{"compound": "SnGe", "space_group": "R-3m", "system": "(11-20) surface, 8.8 Å film, hydrogen-capped", "method": "DFT-PBE", "distance between the film's outermost nuclei other than H [Å]": 6.880, "shortest distance between two atoms other than H [Å]": 2.510}
{"compound": "N-phase sodium metaniobate(11-20) surface", "system": "8.1 Å slab", "method": "DFT-PBE", "ionization energy [eV]": 7.2}